LAK run on ZnInGaTe4 [C2], -1.5% equibiaxial strain in (001) finished: electron effective mass = 0.24 m_e
DFT (PBE) run on Hf4SnGeSi2O16 [P-4m2], +1.5% equibiaxial strain in (001) finished: electron effective mass = 0.68 m_e
DFT (PBEsol) run on Ag3PS4 [Pmn2_1], ε_biax = +3.6% in the (001) plane, all other strains zero finished: electron effective mass = 0.18 m_e
PBE+D3(BJ) run on W4Se7Te [Cm], +1.6% axial strain in the [010] direction (remark: doubtful) finished: electron effective mass = 0.49 m_e
DFT (PBE) run on NiPO3 [C2/m] (remark: doubtful) finished: electron effective mass = 5.42 m_e
DFT (PBEsol) run on La2PbZrO6 [R-3] finished: electron effective mass = 2.22 m_e
vdW-DF run on ScBN2 [Pmma] finished: electron effective mass = 0.37 m_e
DFT-LDA run on SnWO5 [I4mm] finished: electron effective mass = 1.38 m_e
DFT (PBEsol) run on GeC2O6 [C222] finished: electron effective mass = 0.76 m_e
GFN1-xTB (tight binding) run on SnSi4Ge5 [Cm], +1.6% uniaxial strain along [001] (remark: doubtful: the gap is so narrow that the bands may be inverted) finished: electron effective mass = 0.34 m_e
DFT (PBEsol) run on Ga6P4SbAs [Pm], -1.2% biaxial strain in the (001) plane (remark: doubtful) finished: electron effective mass = 0.17 m_e
WC run on InGa2AlO6 [R3], -0.5% equibiaxial strain in (0001) finished: electron effective mass = 0.24 m_e